Simulation summary

## reaction Ti(N(CH3)2)2Cl2* → Ti(N(CH3)2)2Cl* + Cl* on N/Ti-terminated TiN(100)
harmonic transition-state theory on RPBE//rev-vdW-DF2 results
log10 k_f(200 °C) in s⁻¹: 2.8
log10 k_f(300 °C) in s⁻¹: 4.7
log10 k_f(400 °C) in s⁻¹: 6.0
log10(k_rev/s⁻¹) at 300 °C, per site at unit coverages: 7.7
base-10 logarithm of the reactive sticking coefficient at 300 °C: -12.7

## surface reaction Ru(CO)₂(ads) → Ru(CO)(ads) + CO(ads) on Ru(0001) at an initial CO coverage of 7.9 nm⁻², cell cross-section 1.02 nm^2
harmonic transition-state theory on rev-vdW-DF2 results
remark: this method missed its lab check on clean surfaces' barriers; an adsorbed state may be short-lived; the barrier may be too high, as the path starts above the reactants' lowest state
log10 k_f(200 °C) in s⁻¹: 3.8
log10 k_f(300 °C) in s⁻¹: 5.3
log10 k_f(400 °C) in s⁻¹: 6.4
log10(k_rev/s⁻¹) at 300 °C, per site at unit coverages: 6.2

## the reaction HCOOH* → CHOH* + O* on Ir(111) precovered with 11.6 F per nm², 1.03 nm² cell
harmonic transition-state theory on RPBE//rev-vdW-DF2 results
log10 k_f(200 °C) in s⁻¹: -9.0
log10 k_f(300 °C) in s⁻¹: -5.3
log10 k_f(400 °C) in s⁻¹: -2.6
log10(k_rev/s⁻¹) at 300 °C, per site at unit coverages: 0.3

## CCCC* dissociation into CCC* and C* on the Ni/Si-terminated NiSi(111) surface
harmonic transition-state theory on r2SCAN+rVV10//rev-vdW-DF2 results
remark: the same calculation in rev-vdW-DF2 missed its lab check on barriers; the saddle has no imaginary mode on a rigid slab; the surface itself rearranges; the barrier may be too low, as DFT didn't follow the whole path; the barrier may be far too high, as the path may not begin at the reactant's lowest pose
log10 k_f(200 °C) in s⁻¹: -3.8
log10 k_f(300 °C) in s⁻¹: -0.8
log10 k_f(400 °C) in s⁻¹: 1.2

## the reaction CH3OH* → CH2OH* + H* on Rh(111) precovered with 6.0 Cl per nm², 1.01 nm² cell
harmonic transition-state theory on rev-vdW-DF2 results
remark: this method missed its lab check on clean surfaces' barriers
log10 k_f(200 °C) in s⁻¹: 5.3
log10 k_f(300 °C) in s⁻¹: 6.5
log10 k_f(400 °C) in s⁻¹: 7.4
log10(k_rev/s⁻¹) at 300 °C, per site at unit coverages: 7.9

## the reaction TiI2* → TiI* + I* on Al-terminated γ-TiAl(110)
harmonic transition-state theory on optB88-vdW//rev-vdW-DF2 results
remark: the same calculation in rev-vdW-DF2 missed its lab check on barriers
log10 k_f(200 °C) in s⁻¹: 4.6
log10 k_f(300 °C) in s⁻¹: 6.0
log10 k_f(400 °C) in s⁻¹: 6.9
log10(k_rev/s⁻¹) at 300 °C, per site at unit coverages: 11.3

## the reaction CHCHCHCHC* → CHCHCHC* + CH* on Al/Rh-terminated RhAl(110)
harmonic transition-state theory on optB88-vdW//rev-vdW-DF2 results
remark: the same calculation in rev-vdW-DF2 missed its lab check on barriers
log10 k_f(200 °C) in s⁻¹: -3.1
log10 k_f(300 °C) in s⁻¹: -0.3
log10 k_f(400 °C) in s⁻¹: 1.6
log10(k_rev/s⁻¹) at 300 °C, per site at unit coverages: 4.6

## surface reaction HfHNCl_ads → HfNCl_ads + H_ads on HfN(100), Hf/N termination
harmonic transition-state theory on rev-vdW-DF2 results
remark: this method missed its lab check on barriers; the program warned about an electronic state
log10 k_f(200 °C) in s⁻¹: 1.6
log10 k_f(300 °C) in s⁻¹: 3.7
log10 k_f(400 °C) in s⁻¹: 5.2
log10(k_rev/s⁻¹) at 300 °C, per site at unit coverages: 9.2